According to DFT-HSE06, Zn3Hg2S4Te (Imm2) has a formation energy from the elements of -0.6 eV/atom.
According to HSE12s, Cd3Zn2STe4 (Cm) has a calculated lowest direct bandgap of 1.671 eV.